Q: What does HSE06 give for C1 Ga1 Ti3 [Pm-3m] (under biaxial strain of +3% in the (001) plane)?
A: The volume is 14.7 Å³/atom.